Calculated properties

* Ag3Bi3ZrS8 (R-3m): r²SCAN shifted to the HSE06 gap index of refraction at 589 nm for light polarized perpendicular to the c-axis 4.94, refractive index at 589 nm for light polarized along c 3.70
* LaRhH4 (Immm): r²SCAN shifted to the HSE06 gap index of refraction for a-polarized light (589 nm) 2.94, refractive index for 589 nm light polarised parallel to the b-axis 3.44, refractive index at 589 nm for light polarized along c 2.96
* BaPdSc2Se4 (Cmcm): r²SCAN shifted to the HSE06 gap index of refraction for a-polarized light (589 nm) 3.41, refractive index for 589 nm light polarised parallel to the b-axis 3.37, refractive index at 589 nm for light polarized along c 3.94
* Ni(IO3)2·2H2O (Pbca): r²SCAN+rVV10 shifted to the HSE06 gap index of refraction for a-polarized light (589 nm) 1.85, refractive index for 589 nm light polarised parallel to the b-axis 1.92, refractive index at 589 nm for light polarized along c 1.93